r2SCAN+rVV10//rev-vdW-DF2 predicts that the reaction Mo((CH3)3CN)2(N(CH3)2)2* + H* → Mo((CH3)3CN)2(N(CH3)2)* + HN(CH3)2* on Mo(110) (remark: the same calculation in rev-vdW-DF2 missed its lab check; only an estimate, as no saddle converged) has an E_a relative to separately adsorbed reactants of 1.80 eV.
r2SCAN+rVV10//rev-vdW-DF2 gives the reaction of adsorbed C6H6 with adsorbed O to form adsorbed cyclic CCHCHCHCHCH and adsorbed OH on Ru(0001) (remark: the same calculation in rev-vdW-DF2 missed its lab check) an E_a relative to separately adsorbed reactants of 1.99 eV.